* W3TcSi8 (space group P4/mmm, no. 123): r2SCAN formation energy -0.3 eV per atom